First-principles data

## trigonal As1 Au1 Pb1 [P3m1, trigonal]
PET-OMAD-S (machine-learned potential) results
lowest zone-centre optic mode frequency (negative when imaginary): 58.12 cm⁻¹

## monoclinic C2 Ta1 V1 W2 [Cm, monoclinic]
PET-OMat-S (machine-learned potential) results
lowest zone-centre optic mode frequency (negative when imaginary): 121.5 cm⁻¹